First-principles data

At the optB88-vdW level, IrAl2 [Fm-3m] shows a formation energy of -0.7 eV/atom.

At the LDA (VWN) level, calcium silver telluride (CaAg2Te2) [P-3m1, No. 164] shows a hole mass (harmonic mean over directions) of 0.195 m_e.

At the BEEF-vdW level, titanium lithium boride (TiLiB) [Cmcm, No. 63] (remark: doubtful: it relaxed to a cell whose proportions differ from the given one's by over 8%) shows a density of states within about 0.2 eV of the Fermi level of 0.650 states/eV per atom.

According to WC, L12 Mn3Ge [Pm-3m] (+1.2% uniaxial strain along [001]) has a magnetic moment of 1.8 μB/atom. In the lab, unstrained Mn3Ge (D0_22, I4/mmm) shows a saturation moment per atom of 0.23 μB (298 K, composition Mn3.4Ge).

At the revTPSS level, hexagonal OZr shows a density of states within about 0.2 eV of the Fermi level of 0.044 states/eV per atom.

According to DFT (PBEsol), copper mercury gallium selenide (CuHg2GaSe4) [I-4, No. 82] has a lowest optical phonon at the zone centre (negative if imaginary) of 29.70 cm⁻¹.

According to r2SCAN meta-GGA, half-Heusler HfPtGe [F-43m] has a volume of 19 Å³/atom.

According to HSE06 hybrid DFT, InGaPSb [Pmn21] (on the lattice of InGaAsSb) has a calculated band gap of 0.0 eV.

At the DFT (PBEsol) level, ordered Ga0.75Al0.25P [R3m, No. 160] (-2.4% [0001] uniaxial strain) shows a lattice constant a of 3.869 Å, a lattice constant c of 36.81 Å, a density of 3.758 g/cm³, a mean distance to the nearest neighbour of 2.330 Å, a shortest distance from Al to its first shell of neighbours of 2.334 Å and a longest distance from Al to its first shell of neighbours of 2.352 Å.

At the r2SCAN meta-GGA level, Cu2NiO2Se2Sr2 [I4/mmm, No. 139] (remark: without LO-TO splitting) shows a highest zone-center phonon of 518 cm-1.

According to r²SCAN+D4, Cu2CdO4 [I41/amd] has a calculated smallest direct gap of 1.134 eV.

At the r2SCAN meta-GGA level, As5Ga6Sb [Pmm2, No. 25] shows a formation energy of -0.4 eV/atom.